1. 4H-SiC (P63mc), Ca on Si's site, 4H polytype, charge 0, spin 1, on the quasi-cubic site of Si, about Cs symmetry, nucleus: Si with 4 C at 1.87 to 1.89 Å, 4.49 Å from the atom with the most spin, mean of 2 alike: r2SCAN on HSE06 geometries (remark: the isotropic part lacks core polarization) Si-29 contact hyperfine constant -5.11 MHz, A_dip(²⁹Si) (A∥ = A_iso + 2A_dip) -1.05 MHz